DFT results

N2 Sn1 Zn1 (I-42d, tetragonal) (on the lattice of ZnTiN2) was studied in DFT (r2SCAN), where its average nearest-neighbor distance equals 1.971 Å and its average of the 4 shortest interatomic distances from the Sn site equals 2.007 Å. Y2Ge2O7 (C2/m) (+2% biaxial strain in the (001) plane, other dimensions held) was studied in hybrid DFT (HSE06), where its average nearest-neighbor distance equals 1.854 Å, its shortest bond length from Ge to its first coordination sphere equals 1.757 Å and its distance from germanium to the furthest atom in its first coordination sphere equals 1.760 Å. PbWO5 (Cm) (on the lattice of SnWO5) was studied in DFT (r2SCAN), where its average nearest-neighbor distance equals 1.881 Å and its average of the 5 shortest interatomic distances from the Pb site equals 2.060 Å. SrAl (I4/mmm) (on the lattice of BaAl) was studied in DFT (r2SCAN), where its average nearest-neighbor distance equals 3.174 Å and its average first-shell bond length around the Sr site equals 3.736 Å. cubic BAs (+1.8% shear strain between [110] and [001]) was studied in DFT (r2SCAN), where its average nearest-neighbor distance equals 2.061 Å, its shortest bond length from As to its first coordination sphere equals 2.061 Å and its distance from arsenic to the furthest atom in its first coordination sphere equals 2.085 Å. Within DFT (r2SCAN), Al1 B4 N5 (I-4m2, tetragonal) (+2% uniaxial strain along [110], other dimensions held) is found to have an average nearest-neighbor distance of 1.625 Å, a shortest bond length from N to its first coordination sphere of 1.601 Å and a distance from nitrogen to the furthest atom in its first coordination sphere of 1.610 Å. Br5 Cs2 I1 Ti1 (I4mm, tetragonal) (+1% biaxial strain in the (110) plane, other dimensions held) was studied in DFT (r2SCAN), where its average nearest-neighbor distance equals 2.859 Å, its shortest bond length from Cs to its first coordination sphere equals 3.907 Å and its distance from cesium to the furthest atom in its first coordination sphere equals 3.930 Å. NbTa2Mo (F-43m) (on the lattice of NbW2Mo) was studied in DFT (r2SCAN), where its average nearest-neighbor distance equals 2.764 Å and its average of the 8 shortest interatomic distances from the Ta site equals 2.764 Å.